compound & symmetry & method & ΔHf [eV per atom] \\
\hline
Hf3RuGa3 & Cmcm & r2SCAN & -0.57 \\
Cs2MgCrBr6 & C2/m, No. 12 & r2SCAN+U+rVV10 & -1.66 \\